DFT results

With rev-vdW-DF2, we obtain for PdHg (P213, no. 198) a N(E) within ~0.2 eV of EF of 0.432 states/eV per atom.
With r2SCAN, we obtain for tin antimonide (P6/mmm, no. 191) a N(E) within ~0.2 eV of EF of 0.492 states/eV per atom and an average vF of 14.01 10⁵ m/s.